{"formula": "silicon disulfide (SiS2)", "sg": "P3221, no. 154", "case": "under an applied pressure of 4.5 GPa", "xc": "GGA-PBEsol", "static relative permittivity": 10.1}
{"formula": "La6CuAuGa4", "sg": "I4/mmm, no. 139", "xc": "GGA-PBEsol", "ΔEf [eV/atom]": -0.50}
{"formula": "Pb3CdTe2S2", "sg": "Pmmm", "xc": "r²SCAN", "volume [Å³ per atom]": 29.6}
{"formula": "BaPdAs2", "sg": "Cmcm, no. 63", "xc": "GGA-PBEsol", "volume [Å³ per atom]": 22.7}
{"formula": "Ti4InN2S", "sg": "P-6m2, no. 187", "xc": "r²SCAN", "ρ(300 K) [μΩ cm]": 33.3}
{"formula": "ordered HgS0.25Se0.5Te0.25", "sg": "C2/m, no. 12", "case": "cell parameters taken from Sn4SSe2Te", "xc": "r²SCAN", "remark": "without LO-TO splitting", "maximum zone-center phonon frequency (no LO-TO splitting) [1/cm]": 175}
{"formula": "Cs2Na2TiTe4", "sg": "C222, no. 21", "xc": "r²SCAN", "volume [Å³ per atom]": 43.3}
{"formula": "Zr3S3SeTe2", "sg": "Cm, no. 8", "xc": "GGA-PBEsol", "remark": "doubtful: it includes the strain energy of another functional's geometry", "ΔEf [eV/atom]": -1.21}